Computed values

crystal  space group  system  theory  remark  result
Th2CuAgAsPO2  Pm  2 + 2 superlattice  r2SCAN meta-GGA  -  calculated bandgap 0.0 eV
Ag2Zn2FeHf  P-4m2  2/2 SL  SevenNet-0 (machine-learned potential)  -  cell volume per atom 17 Å³ per atom
Ta2WTi  P4/mmm  -  PET-OMat-S (machine-learned potential)  -  bulk elastic modulus 171 GPa
cerium disulfide  Fm-3m  -  B3PW91  -  median photon energy hν for optical transitions 4.046 eV
NaTiS2  P-3m1  -  mBEEF  -  DOS near EF (about ±0.4 eV) 0.576 states/eV per atom
Ni6WCr  P4/mmm  1/1 SL  GAM  -  cell volume per atom 12 Å³ per atom
MnCo2Al2Ga2  P4mm  1 + 1 superlattice  PBEsol+DMFT  -  largest long-lived d-shell local moment in the paramagnetic state 1.519 μB; largest instantaneous d-shell moment m_inst 2.335 μB; mass enhancement factor 2.624
Mo2Pd3Au3  Pmmn  2 + 2 superlattice  DFT (PBEsol)  -  cell volume per atom 15 Å³ per atom
CaPt2BiSb  P21/m  -  mBEEF  -  calculated bandgap 0.0 eV
PbSnRh10  Cmmm  1/1 SL  r2SCAN meta-GGA  -  density 12.56 g/cm³; average nearest-neighbor distance ⟨dNN⟩ 2.690 angstrom; lattice parameter a 3.894 angstrom; lattice constant b 11.75 angstrom; lattice parameter c 7.826 angstrom; mean Sn–neighbor distance (12 nearest neighbors) 2.774 angstrom
Sc3LaAs2P2  Cmm2  2/2 SL  HSE06 hybrid DFT  doubtful: it includes the strain energy of another functional's geometry  formation energy from the elements -1.6 eV per atom
HfZrB4  P6/mmm  1 + 1 superlattice  TM  -  DOS near EF (about ±0.4 eV) 0.100 states/eV per atom
SnPt5  Cmmm  -  PET-OMat-S (machine-learned potential)  -  formation energy from the elements -0.2 eV per atom
bismuth orthoniobate  P2/c  -  r2SCAN meta-GGA  -  conduction-band effective mass 1.25 m_0
scheelite-type BaWO4  I41/a  -  DFT (PBEsol)  doubtful  conduction-band effective mass 1.49 m_0
WMoBC2  Imm2  3/3 SL  DFT (PBEsol)  -  cell volume per atom 9 Å³ per atom